First-principles data

Task: estimate the r2SCAN result for an O atom (bonded to 2 In and 2 Zn; 3.91 Å from the defect) at interstitial H (charge +1; as a hydroxyl; nearest metals In at 2.4 Å, In at 2.7 Å, Zn at 2.8 Å, Ga at 2.8 Å and In at 2.9 Å) in a-InGaZnO$_4$ (remark: such values missed their lab check; a learned potential made the glass).
Answer: ¹⁷O NMR quadrupolar coupling parameter C_Q 1.47 MHz and quadrupole asymmetry parameter η 0.24

Task: estimate the r2SCAN+rVV10 result for the reaction Al* + F* + Hacac(g) → Al(acac)* + HF(g) at the added Al atom (originally bonded to 5 F) on α-AlF$_3$ (01-12) surface with one additional AlF$_3$ unit on it (surface area of 1.92 nm² per cell) (remark: not checked against measurements; a state may be metastable).
Answer: reaction energy of the ligand uptake step -0.80 eV

Task: estimate the PW6B95-D3(BJ)//ωB97X-D3(BJ) (ωB97X-V for some structures) result for the gas-phase reaction RuO4 + SiH3NHSiH3 → RuO3(N(SiH3)2)(OH) (second reactant: a molecular model of an imide bridge; surface modeled: silicon nitride) (remark: not checked against measurements; a species has a lower, rearranged form).
Answer: ΔH$_r$(T = 298 K) 97.5 kJ mol⁻¹

Task: estimate the PBEsol result for In-doped layered hexagonal Ga$_{0.75}$Sc$_{0.25}$N (4.17% of cation sites, layers held flat) (relaxed lattice parameters and positions (zero stress), one Ga$_{34}$Sc$_{12}$In$_2$N$_{48}$ SQS, no configurational averaging) (remark: not checked against measurements).
Answer: a lattice parameter 3.433 Å and c-axis lattice parameter 4.591 Å

Q: What does LAK ΔSCF on r2SCAN geometries give for an O atom (bonded to 2 Hf at 1.98 to 2.00 Å and 1 La at 2.21 Å; bonded to the added La; 2.4 Å into the monoclinic HfO2(010) from the electrode's outer plane) at La on Ti's site (0.5 Å outside the electrode's outer plane) in a stack of m-phase HfO$_2$(010) film between TiN(001) contacts with 3.7 added oxygen atoms per square nanometer (remark: atoms' shifts narrowly missed their lab check; one small model of the interface; the oxide's binding energies are probably too high)?
A: The binding energy of the oxygen 1s core level from the Fermi energy, calibrated using one experimental line is 530.43 eV.

Q: What does r2SCAN give for tungsten monocarbide (P-6m2) (WC prototype, fully relaxed shear in the (10-10)[-12-10] slip system)?
A: The strain energy at 21% shear strain is 322.3 meV per atom, the strain energy at 24.5% shear strain is 420.2 meV per atom, the strain energy at 28% shear strain is 521.8 meV per atom and the strain energy at 31.5% shear strain is 622.2 meV per atom.

Q: What does optB88-vdW on rev-vdW-DF2 geometries give for an ordered monolayer of the amine C8H19N (R-NH2 → RNH2*, R = octyl) on pristine (100) facet of Cu (packing density 3.94 molecules/nm², 1 per supercell) (remark: not checked against measurements)?
A: The ΔE$_{rxn}$ per molecule (vs uncoated surface + gas, negative if favourable) is -1.60 eV.

Q: What does PBEsol on r2SCAN geometries give for Te substituting for O at a prismatic stacking fault (PSF) on (11-20) in zinc monoxide (P6$_3$mc) (fault vector 1/2[1-101], defect charge q = 0) (remark: not checked against measurements)?
A: The segregation energy at the site closest to the fault plane (negative = bound) is -0.584 eV.

Task: estimate the HISS result for a silicon interstitial (Si$_{\mathrm{i}}$) in beta-trisilicon tetranitride (P6$_3$/m) (net magnetization 1 μB (q = +3), 0 μB (q = +2), metastable geometry for q = +2) (remark: such values missed their lab check).
Answer: vertical emission energy for radiative capture of an electron by the defect in charge state +3 4.51 eV and vertical hole photoionization energy of the defect in charge state +3 2.11 eV

Q: What does ωB97M-V/SMD//B3LYP-D4 give for the aqueous-phase oxidation of Ga(OH)$_2$(H$_2$O)-PH$_2$ (a model cluster for GaP) with Cl$_2$ at the Ga-P bond (3 extra explicit H2O, [etchant] = 1 M, multistep oxidation pathway) (remark: this method missed its lab check; no saddle was found, so a constrained structure stands in for it; includes the metal's uptake of water; the metal may hold too few waters)?
A: The electronic energy of the first transition state relative to the separated reactants (P-Cl forms and Cl-Cl breaks) is -53.1 kJ/mol and the ΔE‡_elec (separated reactants → TS2, P–Cl bond formation) is -274.3 kJ mol⁻¹.

Q: What does HSE06 give for tetragonal (P42/nmc) Hf$_{0.5}$Zr$_{0.5}$O$_2$ co-doped with 12.5 at.% La and 12.5 at.% Nb (cation basis) (relaxed lattice parameters and positions (zero stress), one Hf$_{12}$Zr$_{12}$La$_4$Nb$_4$O$_{64}$ SQS, no configurational averaging) (remark: the same calculation in r2SCAN+rVV10 missed its lab check; the tetragonal cell is distorted, and is tetragonal only on average)?
A: The mean static dielectric constant at fixed strain is 33.7, the smallest principal component of the clamped static dielectric tensor is 20.6, the middle eigenvalue of the static dielectric tensor at fixed strain is 34.7 and the highest principal static relative permittivity at constant strain is 45.7.

Task: estimate the RPBE//rev-vdW-DF2 result for the reaction SiH3CH3* → SiH2CH3* + H* on Si-terminated ZrSi2(021) (axes c < a < b) (remark: DFT didn't follow the whole path).
Answer: transition-state energy relative to the gas-phase reactant 0.44 eV

Task: estimate the LAK + defect scattering theory result for the oxygen interstitial (O$_{\mathrm{i}}$) in Pd$_2$Al$_3$ (P-3m1) (remark: not checked against measurements).
Answer: Δρ$_0$,avg/c in the dilute limit 21.8 μΩ cm per at.%

Q: What does harmonic transition-state theory on r2SCAN+rVV10//rev-vdW-DF2 give for the reaction CH₂C(O)CHCCHC* + O* → CHC(O)CHCCHC* + OH* on the Ru(0001) surface (remark: the same calculation in rev-vdW-DF2 missed its lab check on barriers)?
A: The 200 °C forward rate constant per site at unit coverages, log10(k/s⁻¹) is -7.1, the 300 °C forward rate constant per site at unit coverages, log10(k/s⁻¹) is -3.5, the 400 °C forward rate constant per site at unit coverages, log10(k/s⁻¹) is -1.0 and the log10 of the reverse rate constant in s⁻¹ at 300 °C, per site at unit coverages is 4.5.

Q: What does transition-state theory on r2SCAN+rVV10 give for the reaction Si-F + H2O → Si-OH + HF of one molecule with one Si-F bond in fluorinated silicate glass (SiOF) containing 7 at.% F (Si$_{36}$F$_8$O$_{68}$ cell) (one 1.58 Å bond sampled as typical, leaving F initially bonded to 1 Si, attacked Si lying 1.58 Å from its F neighbour and 1.60, 1.62 and 1.62 Å from its three O neighbours) (remark: not checked against measurements; the glass is a bond-switching model; no tunnelling or back reaction)?
A: The log₁₀ A (pre-exponential factor A in s⁻¹, with zero-point correction, 25 °C) is 12.6, the base-10 logarithm of the unimolecular rate constant in s⁻¹ for reaction of the pre-reactive complex at 400 °C is 1.8, the common logarithm of the rate per bond in s⁻¹ at sorption equilibrium with 1 bar of gas at 400 °C is -1.4, the log₁₀ A (pre-exponential factor A in s⁻¹, with zero-point correction, 400 °C) is 11.7, the base-10 logarithm of the unimolecular rate constant in s⁻¹ for reaction of the pre-reactive complex at 900 °C is 5.7 and the common logarithm of the rate per bond in s⁻¹ at sorption equilibrium with 1 bar of gas at 900 °C is 1.6.

Q: What does HSE06 give for vacant O site near the boundary between non-crystalline Al$_2$O$_3$ and non-crystalline In$_3$GaZn$_2$O$_8$ (at a depth of 1.2 Å in amorphous Al$_2$O$_3$ from interface 1, 3-fold coordinated by Al) (remark: one site in one model; one charge is only metastable; this method missed its lab check; includes rebonding)?
A: The vertical trap level E$_T$ − E$_V$(a-In$_3$GaZn$_2$O$_8$) for charge 0 → +1 is 0.44 eV, the E(q = +1, geometry of q = 0) − E(q = +1, relaxed geometry) is 2.43 eV and the mass-weighted displacement ΔQ between charge states +1 and 0 is 10.4 amu^½ Å.